Calculated properties

Crystal, Symmetry, Method, Bulk modulus [GPa]
ordered In₀.₅Al₀.₅N, "R3̄m, rhombohedral", PET-OMAD-S (machine-learned potential), 200
HfSSe, "P3m1, trigonal", PET-OMat-S+D3(BJ) (machine-learned potential), 41